Simulation summary

Q: What does mBEEF give for the (110) surface of Pt2Pd4In in C2/m (10.7 Å film)?
A: The near-Fermi-level density of states (DOS, window half-width ≈ 0.2 eV) is 1.113 states/eV per atom.

Task: estimate the vdW-DF3-opt1 result for monoclinic Ba₂HgAsSb in P2₁/m (remark: doubtful: the gap is so narrow that the bands may be inverted).
Answer: mh* (harmonic average over directions) 0.075 m_e